Simulation summary

Measurements on BeSe (F-43m) find a smallest direct gap of 5.5 eV (zincblende, direct gap at zone centre).
Q: What does WC give for zinc-blende beryllium selenide (F-43m, cubic)?
A: The theoretical smallest direct gap is 4.205 eV.

Measurements on Pt3Zr (P63/mmc) find a formation enthalpy of -552 kJ/mol (298 K).
Task: estimate the DFT-PBEsol result for cubic Pt3Zr.
Answer: energy of formation -1.1 eV/atom

Task: estimate the MS-B86bl result for HgPb3Se4 (P4/mmm, tetragonal).
Answer: energy of formation -0.3 eV/atom

Q: What does DFT (r2SCAN) give for CaCu2S4Si (I-42m, tetragonal)?
A: The volume is 20 Å³/atom.